With optB88-vdW//r2SCAN+rVV10, we obtain for the reaction Si(OH)(OtBu)3 → C12H27O4Si* + H* (by O-H scission, and then H2O leaves to the gas; Si(OH)(OtBu)3 = tris(tert-butoxy)(hydroxy)silane) at a full inhibitor layer of (dimethylamino)trimethylsilane (bound by SiMe3(NMe2) + H* → SiC3H9* + C2H7N; 2.8 per nm²) on amorphous SiO2 with 4.1 OH per nm² (1.45 nm² cell) (remark: not checked against measurements; one patch of a glass that a learned potential made; the slab has a lower form) a ΔE<sub>rxn</sub> (separated reactants → adsorbed products) of 1.76 eV and an energy of the separated products relative to the separated reactants of 1.89 eV. Calculations on the reaction [C6H5O]* + Hf(NMe2)4 → NMe2* + [C6H5O]Hf(NMe2)3* (Hf(NMe2)4 = tetrakis(dimethylamido)hafnium) at a full inhibitor layer of phenol (bound by phenol → C6H5O* + ½ H2; 2.7 per nm²) on W (110), bare (supercell area of 1.48 nm²) with rev-vdW-DF2//r2SCAN+rVV10 (remark: not checked against measurements) yield a ΔE<sub>rxn</sub> (separated reactants → adsorbed products) of -0.15 eV. Calculations on the reaction O-[C3H9Si]* + Ru(EtCp)2 → O-Ru(EtCp)* + [C3H9Si]EtCp (Ru(EtCp)2 = bis(ethylcyclopentadienyl)ruthenium) at a full inhibitor layer of (dimethylamino)trimethylsilane (bound by SiMe3(NMe2) + H* → SiC3H9* + C2H7N; 2.8 per nm²), less one molecule per cell, on wurtzite CoO(0001) with 5.7 bridging OH per nm² (a model of native cobalt oxide) (supercell area of 1.40 nm²) with rev-vdW-DF2//r2SCAN+rVV10 (remark: not checked against measurements; this method nearly closes the oxide's gap) yield a ΔE<sub>rxn</sub> (separated reactants → adsorbed products) of 2.27 eV and an energy of the separated products relative to the separated reactants of 2.57 eV. With optB88-vdW//r2SCAN+rVV10, we obtain for the reaction O-H* + Hf(NEtMe)4 → O-Hf(NEtMe)3* + HNEtMe (Hf(NEtMe)4 = tetrakis(ethylmethylamido)hafnium) on OH-terminated monoclinic HfO<sub>2</sub>(-111) (2.3 terminal and 2.3 bridging OH nm⁻²) (supercell area of 1.31 nm²) (remark: not checked against measurements) a ΔE<sub>rxn</sub> (separated reactants → adsorbed products) of -2.97 eV, an energy of the separated products relative to the separated reactants of -2.41 eV, a ΔE<sub>rxn</sub> (separated reactants → separated products, surface annealed) of -2.67 eV and a by-product desorption energy of 0.56 eV. With optB88-vdW//r2SCAN+rVV10, we obtain for the reaction Ru(cymene)(chd·H)* + H2 → RuH(cymene)* + chd·H2 on AlN(0001), with NH2 on three in four of the top Al atoms and NH3 on the rest, carrying the product of N-H* + Ru(cymene)(chd) → N-Ru(cymene)(chd·H)* (1.00 nm² cell) (remark: not checked against measurements; the polar slab has an unscreened field; the precursor's own reaction is doubtful) a ΔE<sub>rxn</sub> (separated reactants → adsorbed products) of -0.89 eV, an energy of the separated products relative to the separated reactants of 0.10 eV, a ΔE<sub>rxn</sub> (separated reactants → separated products, surface annealed) of -0.19 eV and a by-product desorption energy of 0.99 eV. Calculations on the reaction MoCl5 → MoCl4* + Cl* (opening one of the surface's Si-Ge bonds) on Si<sub>0.5</sub>Ge<sub>0.5</sub>(100) with OH on the Si end and H on the Ge end of each dimer, placed on alternate sides of the row (supercell area of 1.22 nm²) with rev-vdW-DF2//r2SCAN+rVV10 (remark: not checked against measurements; one random arrangement of the alloy) yield an E(adsorbed products) − E(separated reactants), with the surface annealed of -1.79 eV. Calculations on the reaction C8H10N* + H2O → PhNMe2 + OH* at a full inhibitor layer of N,N-dimethylaniline (bound by PhNMe2 → C8H10N* + ½ H2; 1.9 per nm²) on bare Ru(0001) (1.57 nm² cell) with rev-vdW-DF2//r2SCAN+rVV10 (remark: r2SCAN+rVV10 missed its lab check on layers' densities and losses) yield a ΔE<sub>rxn</sub> (separated reactants → adsorbed products) of -0.48 eV, an energy of the separated products relative to the separated reactants of 1.25 eV and a by-product desorption energy of 1.72 eV. Calculations on the reaction O-[C3H9Si]* + MoO2Cl2 → O-MoOCl2(O[C3H9Si])* at a full inhibitor layer of (dimethylamino)trimethylsilane (bound by SiMe3(NMe2) + H* → SiC3H9* + C2H7N; 2.8 per nm²), less one molecule per cell, on hydroxyl-covered wurtzite ZnO(0001) (bridging OH coverage 5.6 nm⁻²) (supercell area of 1.44 nm²) with r2SCAN+rVV10 (remark: not checked against measurements; other bonds change too; the polar slab has an unscreened field) yield a ΔE<sub>rxn</sub> (separated reactants → adsorbed products) of -1.82 eV. Calculations on the reaction C2H5S* → C2H4 + SH* at a full inhibitor layer of diethyl disulfide (bound by Et2S2 → 2 C2H5S*; 2.8 per nm²) on clean TiN(100) surface (supercell area of 1.78 nm²) with rev-vdW-DF2//r2SCAN+rVV10 (remark: r2SCAN+rVV10 missed its lab check on layers' densities and losses) yield an E<sub>rxn</sub>, adsorbed final state of 1.02 eV, a reaction energy after desorption of the gaseous product of 1.34 eV and a by-product desorption energy of 0.32 eV. Calculations on the reaction Mo(cht)(CO)3 → Mo(cht)(CO)2* + CO (Mo(cht)(CO)3 = tricarbonyl(cycloheptatriene)molybdenum) on amorphous WO<sub>3</sub> with an OH density of 4.1 nm⁻², as a model of native W oxide (supercell area of 1.46 nm²) with optB88-vdW//r2SCAN+rVV10 (remark: not checked against measurements; one patch of a glass that a learned potential made) yield an energy of the separated products relative to the separated reactants of 0.44 eV and a ΔE<sub>rxn</sub> (separated reactants → separated products, surface annealed) of 0.31 eV. Calculations on the reaction Si-H* + MoO2(acac)2 → Si-MoO2(acac)* + Hacac (MoO2(acac)2 = bis(acetylacetonato)dioxomolybdenum) on Si(100)-(2×1) with H-Si-Si-H surface dimers (one H per dimer atom) (supercell area of 2.36 nm²) with optB88-vdW//r2SCAN+rVV10 (remark: not checked against measurements) yield a ΔE<sub>rxn</sub> (separated reactants → adsorbed products) of 0.21 eV, an energy of the separated products relative to the separated reactants of 0.98 eV and a by-product desorption energy of 0.76 eV. With HSE06-D3(BJ)//r2SCAN+rVV10, we obtain for the reaction O-H* + MoF6 → O-MoF5* + HF on hydroxylated rutile SnO2(110), with 4.7 terminal OH and 4.7 bridging OH per nm² (1.29 nm² cell) (remark: not checked against measurements; sensitive to the slab's thickness) a ΔE<sub>rxn</sub> (separated reactants → separated products, surface annealed) of -0.64 eV.